Simulation summary

crystal; space group; case; theory; remark; result
In4Se3S; P3m1; -; rev-vdW-DF2; doubtful: the gap is so narrow that the bands may be inverted; mean electron effective mass 0.06 m_e
Zn3Cr2Li3; P4mm, tetragonal; +0.5% (001) biaxial strain; PBE; -; "density of states within about 0.2 eV of the Fermi level 0.508 states/eV per atom; spin polarisation near the Fermi level -13.47 %; largest spin moment on one atom 3.671 μB; energy relative to the unstrained cell 0.059 meV/atom; mean in-plane stress, positive in tension 0.181 GPa"
ordered Sn0.25Si0.25Ge0.5; P3m1, trigonal; -1.6% (0001) biaxial strain; PBE; -; "energy relative to the unstrained cell 5.863 meV/atom; mean in-plane stress, positive in tension -2.276 GPa"
ordered Ga0.75Al0.25N; P3m1, trigonal; +1% (0001) biaxial strain; PET-MAD-S 1.6 (machine-learned potential); -; "energy relative to the unstrained cell 2.976 meV/atom; mean in-plane stress, positive in tension 4.224 GPa"
VTiN2; Pmm2, orthorhombic; -; SevenNet-l3i5 (machine-learned potential); without LO-TO splitting; highest zone-center phonon frequency 653 cm-1
half-Heusler BiNiSc; -; -; LDA; without LO-TO splitting; highest zone-center phonon frequency 224 cm-1
BaTaO3; Pm-3m; -; BLYP; -; density of states within about 0.2 eV of the Fermi level 0.265 states/eV per atom
PdNiGe2; P21/m; -; PBEsol; doubtful: it includes the strain energy of another functional's geometry; formation energy -0.4 eV/atom
SnZrCo2H6; Amm2, orthorhombic; AFM, alternating (100) planes; optB86b-vdW; -; "density of states within about 0.2 eV of the Fermi level 0.483 states/eV per atom; spin polarisation near the Fermi level -3.30 %"
In4Ag3; I4/mmm, tetragonal; -; LDA; -; density of states within about 0.2 eV of the Fermi level 0.324 states/eV per atom
WV2N3; P-62c, hexagonal; -; LAK; -; formation energy -1.0 eV/atom
ordered Sn1.5Si1.5N4; Pm, monoclinic; -1.2% (010) biaxial strain; r2SCAN; -; volume 13 Å³/atom